Computed values

Fe3Co2Pt (space group P-3m1), (10-10) surface, 3.5 Å film by r²SCAN (remark: doubtful) -> net magnetic moment 2.35 μB/atom
HfZrVTe$_{2}$Se$_{4}$ (space group P1) by rVV10 -> net magnetic moment 0.14 μB/atom